First-principles data

Within HSE06 ΔSCF on r²SCAN+rVV10 geometries, an N atom (in C3H8HfN; bonded to 2 C and Hf) of the adsorbed product of the step O-H* + (O)2Hf(NEtMe)2* → (O)3Hf(NEtMe)* + HNEtMe (earlier: Hf(NEtMe)4 binds at O-H and loses NEtMe as HNEtMe, then the grafted group loses NEtMe as HNEtMe to another O-H) on hydroxylated monoclinic HfO2(-111), with 2.3 terminal OH and 2.3 bridging OH per nm² (coverage 0.76 per nm²) (remark: its lab check passed, but had no case like this; the product may have lower forms) is found to have a N 1s core-electron binding energy (CEBE) from the adsorbate-free substrate's vacuum level on a scale anchored to one measured line of 402.91 eV.
the reaction Ru(Me-amd)2(CO)2* + H* → Ru(Me-amd)(CO)2* + HMe-amd* on Ru/Si-terminated CsCl-type RuSi(110) (HMe-amd: N,N'-dimethylacetamidine, Me-amd: N,N'-dimethylacetamidinate) was studied in r²SCAN+rVV10//rev-vdW-DF2 (remark: this method puts whole depositions too far uphill), where its reaction energy for separately adsorbed reactants and products equals -2.84 eV.